First-principles data

| Crystal | Symmetry | System | Theory | Theoretical VBM–CBM gap [eV] |
|---|---|---|---|---|
| MoN2 | No. 194 | at 10 GPa | PBEsol+DMFT | 1.26 |
| SrYCuSe3 | No. 63 | on the lattice of BaYCuSe3 | PBEsol | 1.00 |
| Hg2ZnSSe2 | No. 156 | - | HISS | 0.73 |
| rhombohedral BaBiO3 | R-3 | - | LAK | 0.79 |
| Ag2PS3 | No. 44 | - | HSE06 | 0.00 |
| Al3PAsSb | No. 21 | - | CAM-B3LYP | 4.14 |
| Cs2Li4BiSb | No. 25 | - | HSE06 | 1.11 |
| Mg3ZnO4 | Imm2 | - | RS-DDH | 5.32 |